{"compound": "SnGeS3Se", "space_group": "C2/m", "method": "DFT (LDA)", "remark": "doubtful: differences from other cells or methods may come from unequal k-meshes, smearings or other settings", "shear modulus (Hill average) [GPa]": 29.08, "Young's modulus (Hill average) [GPa]": 72.74}
{"compound": "In5AlP6", "space_group": "Pm", "system": "neutral Al-on-In antisite (site 1 of 5), 24-atom cell", "method": "WC", "theoretical widest gap near the Fermi level [eV]": 0.705, "theoretical gap between filled and empty levels [eV]": 0.705}
{"compound": "RuFeCTe", "space_group": "Pmn2_1", "system": "atomically thin sheet, 2 layers", "method": "PBE+D3(BJ)", "density of states within about 0.2 eV of the Fermi level [states/eV per atom]": 0.844, "spin polarisation near the Fermi level [%]": -28.43, "largest spin moment on one atom [μB]": 1.339}
{"compound": "(100) ZrSnTe surface", "space_group": "P4/nmm", "system": "10.3 Å film", "method": "DFT-PBE", "mean distance to the nearest neighbour [Å]": 2.965, "distance between the film's outermost nuclei [Å]": 8.746, "shortest distance between two atoms [Å]": 2.876}
{"compound": "(001) Rb2CaH4 surface", "space_group": "I4/mmm", "system": "14.6 Å film", "method": "DFT-PBEsol", "surface energy [J/m2]": 0.1}
{"compound": "Pd2TeSe3", "space_group": "P2_1", "method": "DFT-PBE", "remark": "doubtful: it includes the strain energy of another functional's geometry", "formation energy [eV/atom]": -0.2}
{"compound": "B2 ZrRu", "space_group": "Pm-3m", "method": "DFT-r2SCAN", "density of states within about 0.4 eV of the Fermi level [states/eV per atom]": 0.301}
{"compound": "C", "space_group": "R-3m", "system": "substitutional As dopant, under +0.5% of biaxial strain in the (111) plane, 1 in 32", "method": "DFT-PBE", "remark": "doubtful: it includes the strain energy of another functional's geometry", "substitution energy [eV]": 9.9}
{"compound": "(110) Ni3Cu2Al5 surface", "space_group": "P4/mmm", "system": "4.1 Å film", "method": "DFT-PBE", "mean distance to the nearest neighbour [Å]": 2.480, "distance between the film's outermost nuclei [Å]": 2.149, "shortest distance between two atoms [Å]": 2.449}
{"compound": "ZrTi4N5", "space_group": "Immm", "method": "DFT-r2SCAN", "lattice constant a [Å]": 3.051, "lattice constant b [Å]": 4.336, "lattice constant c [Å]": 15.26}
{"compound": "CaN2", "space_group": "I4/mmm", "system": "neutral vacant N site, 24-atom cell, N-rich", "method": "PBE+D4", "remark": "doubtful: it includes the strain energy of another functional's geometry", "formation energy [eV]": 0.4}
{"compound": "WMoSi4", "space_group": "P2", "system": "neutral vacant W site (site 1 of 3), 36-atom cell, from the pure elements", "method": "DFT-PBE", "formation energy [eV]": 2.3}
{"compound": "(100) YSc2InN4 surface", "space_group": "I-4m2", "system": "4.6 Å film", "method": "DFT-PBEsol", "electron affinity [eV]": 2.6}
{"compound": "HfPdNi2Ge2", "space_group": "P4mm", "method": "DFT-PBEsol", "density of states within about 0.4 eV of the Fermi level [states/eV per atom]": 0.855}
{"compound": "(11-20) α-LiAlO2 surface", "system": "8.5 Å film", "method": "DFT-PBE", "ionization potential [eV]": 5.9}
{"compound": "NbWSe2Te2", "space_group": "P3m1", "system": "neutral Nb-on-W antisite, 24-atom cell, from the pure elements", "method": "PBE+D3(BJ)", "formation energy [eV]": -1.1}
{"compound": "Mg2CdZnO4", "space_group": "Cm", "system": "substitutional Ga impurity at the Cd site (site 2 of 2), 1 in 4", "method": "DFT-PBE", "theoretical widest gap near the Fermi level [eV]": 0.993, "theoretical gap between filled and empty levels [eV]": 0.000}
{"compound": "(110) HfSi2C3 surface", "space_group": "Cmc2_1", "system": "9.9 Å film", "method": "DFT-r2SCAN", "theoretical smallest direct gap [eV]": 0.988}
{"compound": "Hf3Ti3C2N4", "space_group": "Cm", "method": "r2SCAN+SOC", "density of states within about 0.4 eV of the Fermi level [states/eV per atom]": 0.295}
{"compound": "MnMoN2", "space_group": "P6_3/mmc", "method": "DFT-PBE", "magnetic moment [μB/atom]": 0.6}
{"compound": "TiCl4", "space_group": "C2/c", "method": "PBE+D3(BJ)", "formation energy [eV/atom]": -1.7}
{"compound": "VAsO5", "space_group": "Pmn21", "system": "P substituting for As, 1 in 4", "method": "DFT (LDA)", "substitution energy [eV]": -3.3}
{"compound": "(100) TiNbO4 surface", "space_group": "Cmmm", "system": "9.9 Å film", "method": "DFT-PBEsol", "mean distance to the nearest neighbour [Å]": 1.918, "distance between the film's outermost nuclei [Å]": 9.118, "shortest distance between two atoms [Å]": 1.817}
{"compound": "Ga2NAs", "system": "film with its surfaces parallel to the (11-20) planes, about 7 Å thick (on the ordered crystal's own axes), with P for the outermost As", "method": "DFT (LDA)", "theoretical band gap [eV]": 0.6}